DFT results

We ran LAK on r²SCAN geometries on an In atom (bonded to 6 O at 2.05 to 2.25 Å) in amorphous InGaZnO$_{4}$ cooled from the melt at 3 K/ps (defect-free, melt-quenched sample 4) (remark: such values missed their lab check, which had only other elements; a learned potential made the glass) and found that its ¹¹⁵In NQCC (C_Q) is 167 MHz.